Computed values

r²SCAN+U predicts that Cu2Zn2MnSnO6 (Pm) has a formation energy of -1.5 eV per atom. r²SCAN+rVV10 predicts that Zr2SnO6 (P21/c) has a formation energy of -3.2 eV per atom. r²SCAN gives MgMn$_{2}$N$_{2}$ (No. 12) a formation energy of -0.7 eV per atom. r²SCAN+U gives Mg4MnV3(PO4)4(OH)F3 (P1) a formation energy of -2.7 eV per atom. r²SCAN gives CaCoSi (P4/nmm) a formation energy of -0.5 eV per atom. r²SCAN predicts that Li$_{3}$ZnGaS$_{4}$ (No. 8) (nonmagnetic calculation) has a formation energy of -1.2 eV per atom. r²SCAN gives Ti$_{2}$Ta$_{4}$VCr$_{11}$ (No. 164) a formation energy of 0.0 eV per atom. r²SCAN predicts that SrScCoRuAg (No. 26) has a formation energy of 0.0 eV per atom. r²SCAN predicts that SrCuC (No. 1) has a formation energy of -0.1 eV per atom. r²SCAN predicts that MgCdSi (No. 129) has a formation energy of 0.0 eV per atom. r²SCAN gives Hf$_{2}$TiN$_{2}$ (No. 12) a formation energy of -1.6 eV per atom. r²SCAN predicts that Ca$_{5}$CAs$_{2}$ (No. 14) has a formation energy of -0.9 eV per atom. r²SCAN predicts that MnHfTi$_{4}$N$_{5}$ (No. 129) has a formation energy of -1.7 eV per atom. r²SCAN predicts that MnCu2 (P-3m1) has a formation energy of 0.0 eV per atom. r²SCAN gives ZrTa2C2 (Cm) a formation energy of -0.7 eV per atom. r²SCAN+rVV10 predicts that ScIn3S6 (R32) has a formation energy of -1.1 eV per atom. r²SCAN+rVV10 predicts that CaY$_{2}$Po$_{4}$ (No. 63) has a formation energy of -1.4 eV per atom. r²SCAN gives ScGaO$_{2}$ (No. 14) a formation energy of -2.7 eV per atom. r²SCANh predicts that ThVO$_{4}$ (No. 141) has a formation energy of -3.4 eV per atom. r²SCAN+rVV10 predicts that AuSbO (No. 2) has a formation energy of -0.7 eV per atom. r²SCAN predicts that NiTh$_{4}$N$_{4}$ (No. 129) has a formation energy of -1.5 eV per atom. r²SCAN gives W2OsC (R-3m) a formation energy of 0.2 eV per atom. r²SCAN+U gives FeRhO$_{3}$ (No. 161) a formation energy of -1.3 eV per atom. r²SCAN+rVV10 predicts that stishovite (SiO2) (P42/mnm) has a formation energy of -3.0 eV per atom. When it is measured, the formation enthalpy is -874.4 kJ/mol (stishovite, 298 K). r²SCAN predicts that Al3BC3 (P63/mmc) has a formation energy of -0.2 eV per atom. r²SCAN predicts that MnRu (No. 51) (nonmagnetic calculation) has a formation energy of 0.3 eV per atom. r²SCAN+rVV10 gives FeNbTe$_{2}$ (No. 53) a formation energy of -0.3 eV per atom. r²SCAN+rVV10 gives NiAs2S4 (P-1) a formation energy of -0.2 eV per atom. r²SCAN+U predicts that CrO(PO$_{4}$) (No. 135) has a formation energy of -2.1 eV per atom. r²SCAN gives Nb$_{2}$Mn (No. 136) a formation energy of 0.0 eV per atom. r²SCAN+rVV10 predicts that Sn$_{3}$Bi$_{2}$ (No. 166) has a formation energy of 0.0 eV per atom. r²SCAN+rVV10 gives ScCr$_{2}$As$_{2}$ (No. 129) a formation energy of -0.7 eV per atom.